Calculated properties

A nanosheet of NiMnS<sub>4</sub> was studied in DFT (r2SCAN), where its electron affinity (EA) equals 5.8 eV. A (010) slab of TlHClBr (Cm) (12.5 Å film) was studied in DFT (r2SCAN), where its electron affinity (EA) equals 2.4 eV.